First-principles data

pair of neutral Fe and Rb atoms in vacuum, lowest-energy state found, with respect to the isolated atoms by scalar-relativistic PBE0 (remark: not checked against measurements) -> interaction energy (1.2 Å apart) 45.01 eV, interaction energy (1.3 Å apart) 29.11 eV, interaction energy (1.4 Å apart) 18.99 eV, interaction energy (1.5 Å apart) 12.54 eV, interaction energy (1.6 Å apart) 8.498 eV, interaction energy (1.8 Å apart) 3.901 eV
*NH2 → *NH + *H on Al3Ti(110) (Al-terminated) by harmonic transition-state theory on optB88-vdW//rev-vdW-DF2 (remark: the same calculation in rev-vdW-DF2 missed its lab check on barriers) -> log10 of the forward rate constant in s⁻¹ (200 °C) 5.2, log10 of the forward rate constant in s⁻¹ (300 °C) 6.6, log10 of the forward rate constant in s⁻¹ (400 °C) 7.6, log10 of the backward rate constant in s⁻¹ (300 °C, per site at unit coverages) 3.7
2H-tungsten(IV) sulfide in P6_3/mmc, H_i-C_S pair, 2H phase, at the experimental lattice parameters, q = -1 by DFT-r2SCAN -> Bader charge of W (mean over 3 atoms 2.5 Å from the defect's centre) 1.43 e, Bader charge of S (mean over 6 atoms 3.1 Å from the defect's centre) -0.71 e, Bader charge of S (one atom 3.3 Å from the defect's centre) -0.69 e, Bader charge of S (one atom 3.4 Å from the defect's centre) -0.69 e, Bader charge of S (mean over 2 atoms 3.5 Å from the defect's centre) -0.69 e, Bader charge of W (one atom 4.0 Å from the defect's centre) 1.37 e
bixbyite In2O3 in Ia-3, Sn on In's site next to interstitial F, charge 0, on the In site with 6 O at 2.18 Å by DFT-r2SCAN -> Bader charge of O (one atom 0.8 Å from the defect's centre) -1.28 e, Bader charge of In (one atom 2.0 Å from the defect's centre) 1.98 e, Bader charge of O (one atom 2.3 Å from the defect's centre) -1.29 e, Bader charge of In (one atom 2.4 Å from the defect's centre) 1.99 e, Bader charge of O (mean over 2 atoms 2.7 Å from the defect's centre) -1.29 e, Bader charge of O (one atom 2.8 Å from the defect's centre) -1.27 e
gaseous Ni(CH2CHCH2)2 by ωB97M-V//PBE0-D3(BJ) -> ground-state spin multiplicity 1
bare, unpassivated (001) surface of the C54 polymorph of TiSi2, surface Ti atom (bonded to 7 Si, and to Cl of the adsorbate; 0.1 Å above the adsorbate-free surface's top heavy atom) beside reacted AlCl3 (inserted into a surface bond), coverage = 0.64/nm2 by r2SCAN ΔSCF on r2SCAN+rVV10 geometries (remark: its lab check passed, but had no case like this; the thin slab distorts; the surface is metastable, as it has a lower form; its calibration, in a metal, may not carry over; other products may be lower) -> core-level Ti 2p3/2 binding energy (from the Fermi level, calibrated to one measured line) 454.02 eV
gas-phase dissociation Sb(iPr)Cl2⁻ → Sb(iPr)Cl + Cl⁻ by ωB97M-V//ωB97X-D3(BJ) (remark: not checked against measurements) -> dissociation energy at 0 K 1.47 eV
Li2MgPb in Fm-3m, r2SCAN structure by DFT-PBEsol -> mean Fermi velocity 9.21 ×10⁵ m/s